Simulation summary

1. magnesium metagermanate (MgGeO₃) (P2₁/m): HSE06+D3 smallest first-neighbour distance of oxygen 1.716 Å, longest center-to-vertex distance in the O coordination polyhedron 1.775 Å
2. ScZrSi₂Bi₂ (P4mm): SG4 (remark: without LO-TO splitting) top zone-centre optical mode 315 1/cm
3. W3Mo5 (Fmmm): DFT-PBEsol formation enthalpy 0.00 eV per atom
4. MoWGe₄ (Cmmm), at 3 GPa: DFT-PBEsol D(E) averaged from about 0.2 eV below to about 0.2 eV above E_F 0.252 states/eV per atom
5. strontium orthotitanate (Sr₂TiO₄) (Pbam): PET-MAD-S 1.6+D3(BJ) (machine-learned potential) softest optical mode frequency at q = 0 (negative if unstable) -268.1 1/cm
6. ScRh3 (P63/mmc): DFT-HSE06 (remark: without LO-TO splitting) top zone-centre optical mode 246 1/cm
7. WNbSiN (Pmm2): DFT-PBEsol bulk elastic modulus 252 GPa
8. LaCu₄Ga (Cmmm): DFT-HSE06 calculated electronic band gap 0.00 eV